Formula	Space group	Case	experimental value	Functional	Remark	Result
Zr4CN3	P-3m1	(11-20) slab, 8.0-Å-thick slab	-	r2SCAN meta-GGA	-	N(E) within ~0.2 eV of EF 0.554 states/eV per atom
Ti6GeSi2	P-62m	(10-10) slab, 5.9-Å-thick slab	-	SG4	doubtful: it includes the strain energy of another functional's geometry	surface formation energy 2.7 J/m^2
Mg3Zn3Ga2	Cmcm	-	-	PET-OMAD-S (machine-learned potential)	-	VRH shear modulus G 16.84 GPa; aggregate Young's modulus Y (VRH) 45.93 GPa; Poisson's ratio from the Hill-averaged bulk and shear moduli 0.363; longitudinal sound velocity vl (polycrystalline) 4.054 km/s; shear sound speed (polycrystalline) 1.879 km/s; Debye temperature (elastic) 241.4 K
CaCo6As4	P-6m2	Ir_Co defect (11-fold site), site fraction 1/18	-	DFT (PBEsol)	-	N(E) within ~0.4 eV of EF 0.684 states/eV per atom
Mn2Ga2Si	-	(0001)-oriented film, ~10 Å thick, indexed on the ordered crystal's axes, outermost Ga replaced by In	-	DFT-LDA	-	total magnetic moment per atom 0.9 μB per atom
SbPS4	C2221	-	-	DFT (PBEsol)	-	calculated maximum bandgap in the neighbourhood of the Fermi energy 1.662 eV; calculated E_LUMO − E_HOMO 1.662 eV
FePt3	P63/mmc	-	FePt3 (isoferroplatinum, Pm-3m): density = 18.41 g/cm³ (calculated from X-ray cell)	r2SCAN meta-GGA	-	cell length a 5.524 Å; cell length c 4.458 Å; density ρ 18.07 g cm⁻³; average nearest-neighbor distance ⟨dNN⟩ 2.733 Å; shortest interatomic contact 2.733 Å
Fe2Ir3Zn	P4/mmm	-	-	PET-OMat-S (machine-learned potential)	-	single-crystal elastic constant C44 131.4 GPa; Poisson's ratio from the Hill-averaged bulk and shear moduli 0.203; longitudinal sound velocity vl (polycrystalline) 4.705 km/s; shear sound speed (polycrystalline) 2.873 km/s; Debye temperature (elastic) 400.7 K
MgAg3ZnGa	P21/m	-	-	WC	-	N(E) within ~0.4 eV of EF 0.274 states/eV per atom
CsNa2H3	Immm	(0 1 0) slab, 9.5-Å-thick slab	-	BLYP+SOC	-	calculated minimum direct band gap 3.133 eV
Sb4S3Se3	Pmc21	-	-	rev-vdW-DF2	-	average volume per atom 26 A^3/atom
Cs2Rb2HgBi2	R-3m	-	-	PET-OMAD-S (machine-learned potential)	-	single-crystal elastic constant C44 2.18 GPa; Poisson's ratio from the Hill-averaged bulk and shear moduli 0.308
Cu4Zr2Te5S	Cm	-	-	PET-OMAD-S (machine-learned potential)	-	enthalpy of formation -0.6 eV per atom
Al7P4As3	C2	Sn_P defect (site 2 of 2), site fraction 1/8	-	PBEsol+D3	doubtful: it includes the strain energy of another functional's geometry	substitutional energy 2.7 eV
Ba3Nb2TiO9	P-3m1	neutral F interstitial, 30-atom cell, from the pure elements	-	SevenNet-0 (machine-learned potential)	-	formation energy -1.4 eV
Ba3Au2Ge4	C2/m	(0 0 1) slab, 9.0-Å-thick slab	-	PET-OMat-S (machine-learned potential)	-	surface formation energy 0.6 J/m^2